LAK on r²SCAN geometries predicts that an O atom (bonded to 3 In and 1 Ga; 3.07 Å from the defect) at interstitial H (charge +1; as a hydroxyl; nearest metals Zn at 2.4 Å, In at 2.6 Å, Ga at 2.6 Å, In at 2.8 Å and In at 2.9 Å) in melt-quenched amorphous InGaZnO4 (quench rate 270 K/ps) (remark: such values missed their lab check; a learned potential made the glass) has a ¹⁷O quadrupole coupling constant (C_Q) of 2.86 MHz.